Compound; System; Theory; Remark; Formation energy relative to NH3(g) and H2(g) [eV]; Adsorption energy relative to that on the clean surface (positive = destabilized) [eV]
NH2 adsorbed on CH2CHCHCH2-precovered Ru(0001) with 2.0 CH2CHCHCH2 per nm²; surface cell area 1.02 nm²; RPBE//rev-vdW-DF2; the same calculation in rev-vdW-DF2 missed its lab check on clean surfaces; 0.02; 0.21